First-principles data

Calculations on tetragonal CuMoTi₆ (space group I4/mmm) with optPBE-vdW yield a N(E) within ~0.4 eV of EF of 1.279 states/eV per atom.
Calculations on hexagonal AlTi₂ (space group P6̄2m) with SG4 (remark: doubtful: it includes the strain energy of another functional's geometry) yield an E_form of -0.25 eV/atom.
Calculations on cubic AlAg₂Ti (space group Fm3̄m) with r2SCAN+rVV10 yield a N(E) within ~0.4 eV of EF of 0.597 states/eV per atom.
Calculations on a neutral oxygen monovacancy in triclinic ReK₃C₄N₄O₂ (space group P1̄) (calculated in a cell of 28 atoms) with r2SCAN+rVV10 (remark: doubtful: the result may have an error that comes from the set-up or the analysis) yield a largest single-site spin moment (m_max) of 0.441 μB.
Calculations on monoclinic BiRhSr (010) (space group P2₁/m) (11.3 Å thick layer) with HSEsol yield an E_vac − EF of 3.40 eV.
With TM, we obtain for In substituting for Sb in HfTiSb (space group P4/nmm) (1 in 8) (remark: doubtful: it includes the strain energy of another functional's geometry) an energy of substitution of 1.37 eV.
Calculations on monoclinic Hg₂Mg₃SeTe₄ (space group Cm) with DFT (r2SCAN) yield a volume per atom of 33.0 Å^3/atom.
With DFT (LDA), we obtain for LiSO3F (space group C2/m) (remark: doubtful: it includes the strain energy of another functional's geometry) an E_form of -2.11 eV/atom.
Calculations on an aluminum dopant on a germanium site (4-fold site) in orthorhombic GaCo₄Y₂Ge₃ (space group C222) (site fraction 1/9) with r2SCAN+SOC yield a N(E) within ~0.4 eV of EF of 0.731 states/eV per atom.
Calculations on Ni substituting for Cu in LaCuZnGa2 (space group I-4m2) (1 in 5) with HSEsol yield a N(E) within ~0.4 eV of EF of 0.364 states/eV per atom.
With DFT (LDA), we obtain for a strontium dopant on a calcium site in tetragonal Sn₈IrCa₂ (space group P4/mmm) (site fraction 1/8) (remark: doubtful: it includes the strain energy of another functional's geometry) an energy of substitution of -0.07 eV.
With DFT (r2SCAN), we obtain for a neutral lanthanum monovacancy in rhombohedral HfLaP₂ (space group R3̄m) (calculated in a cell of 28 atoms) a N(E) within ~0.4 eV of EF of 0.286 states/eV per atom.
With vdW-DF-C09, we obtain for tetragonal Al₂AgV (110) (space group P4/mmm) (3.9 Å thick layer) a N(E) within ~0.2 eV of EF of 0.465 states/eV per atom.
With MVS, we obtain for NiAg2Al3 (space group P-6m2) a N(E) within ~0.4 eV of EF of 0.288 states/eV per atom.
With DFT (r2SCAN), we obtain for neutral hydrogen at an interstitial site in trigonal MoTa₅N₆ (space group P31m) (calculated in a cell of 36 atoms) a displacement d_max of the most displaced host atom of 0.099 Å.
With DFT-PBEsol, we obtain for a tin dopant on a rhodium site in cubic Rh₃Pu (space group Pm3̄m) (site fraction 1/24) (remark: doubtful: the cells may be in different spin or electronic states, so their differences needn't come from the stated change) an energy of substitution of -8.75 eV.